Simulation summary

According to DFT (r2SCAN), Sc3PdNi2 (space group P4/mmm) has a mean atomic volume of 16 Å3/atom.